Within DFT (r2SCAN), a (001)-oriented surface of CaZnP (C2/m, #12) (12.5-Å-thick slab) is found to have a mean nearest-neighbor separation of 2.608 Å, a slab thickness between the outermost nuclei of 9.849 Å and a shortest nearest-neighbor distance of 2.465 Å.
A (110)-oriented surface of ThNiPb (F-43m, #216) (13.9-Å-thick slab) was studied in DFT (r2SCAN), where its mean nearest-neighbor separation equals 2.740 Å, its slab thickness between the outermost nuclei equals 12.08 Å and its shortest nearest-neighbor distance equals 2.563 Å.
Within DFT-PBEsol, a (010)-oriented surface of Si2CGe (C2/m, #12) (3.5-Å-thick slab) is found to have a mean nearest-neighbor separation of 1.895 Å, a slab thickness between the outermost nuclei of 2.712 Å and a shortest nearest-neighbor distance of 1.385 Å.
Within DFT (r2SCAN), a (110)-oriented surface of V2AuS4 (Imm2, #44) (6.1-Å-thick slab) is found to have a mean nearest-neighbor separation of 2.253 Å, a slab thickness between the outermost nuclei of 5.203 Å and a shortest nearest-neighbor distance of 2.135 Å.
Within DFT (r2SCAN), a (001)-oriented surface of ScNiGa2 (Cmcm, #63) (6.4-Å-thick slab) is found to have a mean nearest-neighbor separation of 2.465 Å, a slab thickness between the outermost nuclei of 5.518 Å and a shortest nearest-neighbor distance of 2.406 Å.
A (101)-oriented surface of TaRh (P4/mmm, #123) (9.1-Å-thick slab) was studied in DFT (r2SCAN), where its mean nearest-neighbor separation equals 2.668 Å.
Within DFT (r2SCAN), a (11-20)-oriented surface of SrAu3 (R-3m, #166) (4.7-Å-thick slab) is found to have a mean nearest-neighbor separation of 2.841 Å, a slab thickness between the outermost nuclei of 2.801 Å and a shortest nearest-neighbor distance of 2.765 Å.
The (110) surface of VPd5Cu4 (P4/mmm) (8.5 Å film) was studied in DFT (r2SCAN), where its mean nearest-neighbor separation equals 2.548 Å, its slab thickness between the outermost nuclei equals 6.675 Å and its shortest nearest-neighbor distance equals 2.500 Å.